First-principles data

Formula & Symmetry & Functional & Mean imaginary part of the interband dielectric function from 800 to 2500 nm \\
\hline
tetragonal Pd$_{3}$NiHf$_{2}$ & P4mm & DFT-r2SCAN & 21 \\